Simulation summary

Within SevenNet-0+D3(BJ) (machine-learned potential), tetragonal NaMgAs (space group #129) (biaxially strained by +1.2% in the (001) plane) is found to have a lowest optical phonon at the zone centre (negative if imaginary) of 91.74 cm⁻¹.

Within PET-MAD-S 1.6 (machine-learned potential), rhombohedral K3SI (space group #146) is found to have a lowest optical phonon at the zone centre (negative if imaginary) of 42.22 cm⁻¹.

Within PET-OMAD-S (machine-learned potential), a sheet of Bi2Te3 is found to have a lowest optical phonon at the zone centre (negative if imaginary) of 36.65 cm⁻¹.

Within DFT (LDA), monoclinic NiAs2 (space group #15) is found to have a lowest optical phonon at the zone centre (negative if imaginary) of 28.68 cm⁻¹.

Within PET-OMat-S (machine-learned potential), orthorhombic Al2NP (space group #31) is found to have a lowest optical phonon at the zone centre (negative if imaginary) of 101.0 cm⁻¹.

trigonal TiO2 (space group #154) ((0001) biaxial strain, ε_∥ = +1.6%, ε_⊥ = 0) was studied in Buckingham (force field), where its lowest optical phonon at the zone centre (negative if imaginary) equals 83.03 cm⁻¹.

tetragonal RuNiSi4 (space group #123) was studied in PET-OMat-S (machine-learned potential), where its lowest optical phonon at the zone centre (negative if imaginary) equals 124.9 cm⁻¹.

Within PET-OMat-S (machine-learned potential), orthorhombic CoIrGeSi (space group #25) is found to have a lowest optical phonon at the zone centre (negative if imaginary) of 107.2 cm⁻¹.